Computed values

HSE run on Mg3Zn3S4Se2 in P3m1 finished: formation energy from the elements = -1.21 eV per atom
r2SCAN+SOC run on SrPtCuAs2 in P4/nmm (remark: doubtful: it includes the strain energy of another functional's geometry) finished: formation energy from the elements = -0.76 eV per atom
MS-PBEl run on Nb4VMo3Cr16 in P-43m (remark: doubtful: it includes the strain energy of another functional's geometry) finished: formation energy from the elements = 0.17 eV per atom
GGA-PBEsol run on CaZnGe in P-62m finished: formation energy from the elements = -0.52 eV per atom